DFT results

Crystal; Space group; Case; Method; N↑ − N↓ summed over all B atoms [electrons]; N↑ − N↓ summed over all N atoms [electrons]; N↑ − N↓ summed over all O atoms [electrons]
h-BN; P63/mmc; B on N's site next to O on N's site, at the measured lattice, charge 0, spin 1/2, about C1 symmetry; r2SCAN on HSE06 geometries; 0.81; 0.18; 0.01